Calculated properties

O-modified TiN(100) (8.4 O nm⁻² added to the bare surface), recoil ejection of Ti from the surface, Ti kicked along the outward surface normal with 19.31 eV, bonded by 1 Ti-N and 4 Ti-O bonds, 0.25 Å beneath the topmost atom, 0.71 nm² supercell, T = 0 K, single trajectory; r2SCAN molecular dynamics; kinetic energy of the Ti along the normal (at 6.19 fs) 17.78 eV; kinetic energy of the Ti along the normal (at 12.76 fs) 15.25 eV; kinetic energy of the Ti along the normal (at 18.77 fs) 11.87 eV; kinetic energy of the Ti along the normal (at 27.25 fs) 7.92 eV; kinetic energy of the Ti along the normal (at 37.78 fs) 5.13 eV; kinetic energy of the Ti along the normal (at 48.25 fs) 3.91 eV